Simulation summary

## monoclinic zirconium oxide in #14, Ge incorporated on the Zr sublattice (Ge<sub>Zr</sub>), q = 0
DFT-r2SCAN results
remark: such values missed their lab check
initial-state chemical shift of the O 1s binding energy with respect to the defect-free host, averaged over 4 atoms located 1.9 Å from the center of the defect: 0.20 eV
O 1s initial-state CLS (binding-energy scale, perfect-crystal reference) of one atom at a distance of 2.0 Å from the defect centre: 0.12 eV
O 1s initial-state CLS (binding-energy scale, perfect-crystal reference) of one atom at a distance of 2.2 Å from the defect centre: -0.02 eV
O 1s initial-state CLS (binding-energy scale, perfect-crystal reference) of one atom at a distance of 2.9 Å from the defect centre: -0.66 eV
O 1s initial-state CLS (binding-energy scale, perfect-crystal reference) of one atom at a distance of 3.6 Å from the defect centre: -0.04 eV
O 1s initial-state CLS (binding-energy scale, perfect-crystal reference) of one atom at a distance of 3.7 Å from the defect centre: 0.03 eV

## bixbyite In2O3 in Ia-3, Be on In's site, charge -1, on the In site with 6 O at 2.13 to 2.23 Å
DFT-r2SCAN results
remark: such values missed their lab check
O 1s initial-state CLS (binding-energy scale, perfect-crystal reference) of one atom at a distance of 4.7 Å from the defect centre: -0.47 eV

## InGaZnO4 in P2/m, interstitial H next to interstitial O, Ga and Zn ordered in rows, charge +1, on the O site with 1 Ga at 1.94 Å and 3 In at 2.21 to 2.23 Å
DFT-r2SCAN results
remark: such values missed their lab check
O 1s initial-state CLS (binding-energy scale, perfect-crystal reference) of one atom at a distance of 3.4 Å from the defect centre: 0.19 eV
O 1s initial-state CLS (binding-energy scale, perfect-crystal reference) of one atom at a distance of 3.5 Å from the defect centre: 0.80 eV
O 1s initial-state CLS (binding-energy scale, perfect-crystal reference) of one atom at a distance of 4.0 Å from the defect centre: 0.19 eV
O 1s initial-state CLS (binding-energy scale, perfect-crystal reference) of one atom at a distance of 4.2 Å from the defect centre: 0.60 eV

## α-quartz silicon dioxide in #154, Ge–As defect pair (Ge<sub>Si</sub>–As<sub>Si</sub>), q = +1
DFT-r2SCAN results
remark: such values missed their lab check
initial-state O 1s core-level binding energy shift relative to the pristine crystal for an atom 2.9 Å from the defect center (higher value of 2 inequivalent site types at that distance): 2.46 eV
initial-state ΔE<sub>B</sub>(Si 2p), defective minus perfect crystal, for a single atom 3.5 Å from the defect centre (lower signed value of 2 site types there): 0.72 eV
initial-state Si 2p core-level binding energy shift relative to the pristine crystal for an atom 3.5 Å from the defect center (higher value of 2 inequivalent site types at that distance): 1.22 eV
Si 2p initial-state CLS (binding-energy scale, perfect-crystal reference) of one atom at a distance of 3.8 Å from the defect centre: 0.71 eV
Si 2p initial-state CLS (binding-energy scale, perfect-crystal reference) of one atom at a distance of 3.9 Å from the defect centre: 1.20 eV
Si 2p initial-state CLS (binding-energy scale, perfect-crystal reference) of one atom at a distance of 4.2 Å from the defect centre: 1.20 eV

## alpha-aluminium oxide in #167, C–C defect pair (C<sub>O</sub>–C<sub>Al</sub>), q = -3
DFT-r2SCAN results
remark: such values missed their lab check
O 1s initial-state CLS (binding-energy scale, perfect-crystal reference) of one atom at a distance of 2.3 Å from the defect centre: -2.41 eV
O 1s initial-state CLS (binding-energy scale, perfect-crystal reference) of one atom at a distance of 2.4 Å from the defect centre: -2.33 eV
initial-state chemical shift of the O 1s binding energy with respect to the defect-free host, averaged over 2 atoms located 2.6 Å from the center of the defect: -2.31 eV
initial-state chemical shift of the O 1s binding energy with respect to the defect-free host, averaged over 2 atoms located 2.9 Å from the center of the defect: -1.17 eV
O 1s initial-state CLS (binding-energy scale, perfect-crystal reference) of one atom at a distance of 3.2 Å from the defect centre: -2.23 eV
O 1s initial-state CLS (binding-energy scale, perfect-crystal reference) of one atom at a distance of 3.4 Å from the defect centre: -1.02 eV

## monoclinic HfO2 in P21/c, F on O's site next to N on O's site, charge 0, on the O site with 3 Hf at 2.04 to 2.14 Å and the O site with 4 Hf at 2.14 to 2.25 Å
DFT-r2SCAN results
remark: such values missed their lab check
O 1s initial-state CLS (binding-energy scale, perfect-crystal reference) of one atom at a distance of 3.5 Å from the defect centre: 0.08 eV
O 1s initial-state CLS (binding-energy scale, perfect-crystal reference) of one atom at a distance of 3.8 Å from the defect centre: 0.18 eV
O 1s initial-state CLS (binding-energy scale, perfect-crystal reference) of one atom at a distance of 4.7 Å from the defect centre: -0.18 eV
O 1s initial-state CLS (binding-energy scale, perfect-crystal reference) of one atom at a distance of 5.0 Å from the defect centre: 0.20 eV
O 1s initial-state CLS (binding-energy scale, perfect-crystal reference) of one atom at a distance of 5.2 Å from the defect centre: 0.16 eV

## HfZrO4 in Pc, N on O's site next to Si on Hf's site, polar orthorhombic phase, Hf and Zr in alternate (001) planes, charge -1, on the O site with 2 Hf at 2.12 to 2.24 Å and 2 Zr at 2.15 to 2.26 Å
DFT-r2SCAN results
remark: such values missed their lab check
initial-state ΔE<sub>B</sub>(O 1s), defective minus perfect crystal, for a single atom 2.0 Å from the defect centre (lower signed value of 2 site types there): 0.44 eV
initial-state O 1s core-level binding energy shift relative to the pristine crystal for an atom 2.0 Å from the defect center (higher value of 2 inequivalent site types at that distance): 0.57 eV
O 1s initial-state CLS (binding-energy scale, perfect-crystal reference) of one atom at a distance of 2.3 Å from the defect centre: 0.82 eV
O 1s initial-state CLS (binding-energy scale, perfect-crystal reference) of one atom at a distance of 2.5 Å from the defect centre: -0.63 eV
O 1s initial-state CLS (binding-energy scale, perfect-crystal reference) of one atom at a distance of 2.6 Å from the defect centre: -0.65 eV
initial-state ΔE<sub>B</sub>(O 1s), defective minus perfect crystal, for a single atom 3.2 Å from the defect centre (lower signed value of 2 site types there): -0.82 eV

## quartz-type germanium oxide, H–vacancy defect pair (H<sub>i</sub>–V<sub>O</sub>), q = +1
DFT-r2SCAN results
remark: such values missed their lab check
O 1s initial-state CLS (binding-energy scale, perfect-crystal reference) of one atom at a distance of 1.4 Å from the defect centre: 2.43 eV
Ge 2p initial-state CLS (binding-energy scale, perfect-crystal reference) of one atom at a distance of 1.5 Å from the defect centre: 1.28 eV
Ge 2p initial-state CLS (binding-energy scale, perfect-crystal reference) of one atom at a distance of 2.2 Å from the defect centre: 0.94 eV
O 1s initial-state CLS (binding-energy scale, perfect-crystal reference) of one atom at a distance of 2.4 Å from the defect centre: 1.06 eV
O 1s initial-state CLS (binding-energy scale, perfect-crystal reference) of one atom at a distance of 2.7 Å from the defect centre: 0.56 eV
initial-state ΔE<sub>B</sub>(O 1s), defective minus perfect crystal, for a single atom 2.8 Å from the defect centre (lower signed value of 2 site types there): 0.66 eV

## hafnium orthosilicate in #141, N incorporated on the O sublattice (N<sub>O</sub>), q = -1
DFT-r2SCAN results
remark: such values missed their lab check
initial-state ΔE<sub>B</sub>(O 1s), defective minus perfect crystal, for a single atom 2.5 Å from the defect centre (lower signed value of 2 site types there): -0.60 eV
initial-state O 1s core-level binding energy shift relative to the pristine crystal for an atom 2.5 Å from the defect center (higher value of 2 inequivalent site types at that distance): -0.47 eV
initial-state chemical shift of the O 1s binding energy with respect to the defect-free host, averaged over 2 atoms located 2.8 Å from the center of the defect: -0.45 eV
initial-state chemical shift of the O 1s binding energy with respect to the defect-free host, averaged over 4 atoms located 2.9 Å from the center of the defect: -0.39 eV
initial-state chemical shift of the O 1s binding energy with respect to the defect-free host, averaged over 2 atoms located 3.1 Å from the center of the defect: -0.36 eV
O 1s initial-state CLS (binding-energy scale, perfect-crystal reference) of one atom at a distance of 3.4 Å from the defect centre: -0.25 eV

## β-gallia, oxygen–gallium divacancy (V<sub>O</sub>–V<sub>Ga</sub>), charge state -1, at the Ga site (4 O neighbors at 1.84–1.87 Å), the Ga site (4 O at 1.84–1.87 Å), the O site (3 Ga at 1.84–1.94 Å) and the Ga site (4 O at 1.84–1.87 Å)
DFT-r2SCAN results
remark: such values missed their lab check
initial-state ΔE<sub>B</sub>(O 1s), defective minus perfect crystal, for a single atom 1.6 Å from the defect centre (lower signed value of 2 site types there): -1.03 eV
mean O 1s BE shift vs. defect-free bulk in the initial-state approximation (2 atoms 1.6 Å from the defect centre, higher-valued of 2 groups at this distance): -0.32 eV
O 1s initial-state CLS (binding-energy scale, perfect-crystal reference) of one atom at a distance of 2.5 Å from the defect centre: -0.96 eV
initial-state chemical shift of the O 1s binding energy with respect to the defect-free host, averaged over 2 atoms located 2.6 Å from the center of the defect: -0.75 eV
O 1s initial-state CLS (binding-energy scale, perfect-crystal reference) of one atom at a distance of 2.7 Å from the defect centre: -1.03 eV
O 1s initial-state CLS (binding-energy scale, perfect-crystal reference) of one atom at a distance of 3.4 Å from the defect centre: -1.07 eV